Q: What does PBE give for GeMoS4 in Imma (remark: doubtful: it includes the strain energy of another functional's geometry)?
A: The enthalpy of formation is -0.4 eV/atom.